An H atom (neighbours Ga at 1.60 Å (which has 3 O), Zn at 2.03 Å (4 O); nearest O at 2.49 and 2.70 Å) at an O vacancy holding one H (charge +1; as H on metal; the missing O was bonded to 2 In, 1 Ga and 1 Zn; nearest metals Zn at 2.1 Å, Ga at 2.2 Å, In at 2.6 Å, In at 2.7 Å and Ga at 3.3 Å) in amorphous InGaZnO4 of low density (4.75 g/cm³) was studied in LAK on r2SCAN geometries (remark: such values missed their lab check, which had only other elements; a learned potential made the glass), where its C_Q (e²qQ/h) of ²H equals 0.077 MHz and its EFG tensor asymmetry equals 0.12.